First-principles data

We ran r2SCAN meta-GGA on KCN (space group C2/m) and found that its shear elastic modulus is 10 GPa and its modulus of elasticity in tension is 26 GPa.